Calculated properties

crystal; space group; case; functional; remark; result; lab value
cubic LiPbTiH6; F-43m; -; AM05; -; "N(E) within ~0.2 eV of E_F 0.425 states/eV per atom; largest local magnetic moment (spin contribution) 0.267 Bohr magnetons"; -
monoclinic Ta2I; C2/m; -; DFT-LDA; -; "N(E) within ~0.2 eV of E_F 0.922 states/eV per atom; mean Fermi speed 3.538 10⁵ m/s"; -
cubic MoAg6; Fm-3m; [111] axis strained uniaxially by -1.5%; WC; -; "N(E) within ~0.2 eV of E_F 0.508 states/eV per atom; spin polarisation of the electronic states near the Fermi level -6.79 %; largest local magnetic moment (spin contribution) 2.614 Bohr magnetons"; -
orthorhombic TaSi4C5; Imm2; -; GFN1-xTB (tight binding); -; N(E) within ~0.2 eV of E_F 0.447 states/eV per atom; -
cubic MgYAuCd; F-43m; -; LAK; -; "N(E) within ~0.2 eV of E_F 0.453 states/eV per atom; mean Fermi speed 6.765 10⁵ m/s"; -
tetragonal MnFeNi6; P4/mmm; (001)-plane biaxial strain: +2%; DFT (PBE); -; "N(E) within ~0.2 eV of E_F 0.725 states/eV per atom; spin polarisation of the electronic states near the Fermi level -44.48 %; largest local magnetic moment (spin contribution) 3.400 Bohr magnetons; strain energy per atom 5.983 meV per atom; direction-averaged in-plane stress σ_ip (positive for tension) 4.199 GPa"; -
cubic nickel disilicide (NiSi2); Fm-3m; (111)-plane biaxial strain: -1%; PW91; -; "N(E) within ~0.2 eV of E_F 0.300 states/eV per atom; mean Fermi speed 6.646 10⁵ m/s"; -
trigonal ZrReS3Te; P3m1; -; DFT-LDA; -; N(E) within ~0.2 eV of E_F 0.873 states/eV per atom; -
bcc Fe; Im-3m; -3.6% uniaxial strain along [001]; DFT (PBE); -; "N(E) within ~0.2 eV of E_F 0.934 states/eV per atom; mean Fermi speed 4.204 10⁵ m/s; spin polarisation of the electronic states near the Fermi level 43.45 %; largest local magnetic moment (spin contribution) 2.103 Bohr magnetons"; unstrained Fe (bcc, Im-3m): ordered moment 2.22 μB (for Fe, polarised neutron diffraction)
hexagonal Ni3Sb; P63/mmc; -; WC; -; N(E) within ~0.2 eV of E_F 0.774 states/eV per atom; -
rhombohedral CrAl2B6; R-3m; -; DFT (r2SCAN); doubtful; N(E) within ~0.2 eV of E_F 0.059 states/eV per atom; -
tetragonal PdNiGeSi; P4mm; -; DFT (PBEsol); -; "N(E) within ~0.2 eV of E_F 0.299 states/eV per atom; G_Hill 43.76 GPa; Young's modulus (Voigt–Reuss–Hill average) 120.4 GPa; elastic stiffness coefficient c11 171.5 GPa; elastic stiffness coefficient c12 161.5 GPa; elastic stiffness coefficient c13 127.1 GPa"; -
simple cubic silicon; -; -; DFT (r2SCAN); -; "N(E) within ~0.2 eV of E_F 0.401 states/eV per atom; mean Fermi speed 13.60 10⁵ m/s"; -
cubic perovskite BaRuO3; Pm-3m; on the lattice of SrRuO3; PW91; -; "N(E) within ~0.2 eV of E_F 0.591 states/eV per atom; spin polarisation of the electronic states near the Fermi level 0.75 %; largest local magnetic moment (spin contribution) 0.868 Bohr magnetons"; -
hexagonal ScIn2P2As; P-6m2; pressure: 3 GPa; DFT (PBE); -; N(E) within ~0.2 eV of E_F 0.184 states/eV per atom; -
hexagonal FeTe; P63/mmc; -; MS2; -; "N(E) within ~0.2 eV of E_F 0.878 states/eV per atom; spin polarisation of the electronic states near the Fermi level -15.88 %; largest local magnetic moment (spin contribution) 1.470 Bohr magnetons"; FeTe (P4/nmm): ordered moment 2.3 μB (for Fe, approximate)